{"formula": "Mo7Tc", "sg": "P4/mmm", "xc": "anisotropic Eliashberg theory in r²SCAN", "r2SCAN superconducting critical temperature from the anisotropic Eliashberg equations [K]": 11.2}
{"formula": "SmPdGa", "sg": "Pnma", "xc": "anisotropic Eliashberg theory in r²SCAN", "r2SCAN superconducting critical temperature from the anisotropic Eliashberg equations [K]": 1.5}
{"formula": "Sc6Bi5Te", "sg": "P-62m", "xc": "anisotropic Eliashberg theory in r²SCAN", "r2SCAN superconducting critical temperature from the anisotropic Eliashberg equations [K]": 0.0}
{"formula": "CaCuAs2", "sg": "Pnma", "xc": "anisotropic Eliashberg theory in r²SCAN", "r2SCAN superconducting critical temperature from the anisotropic Eliashberg equations [K]": 1.6}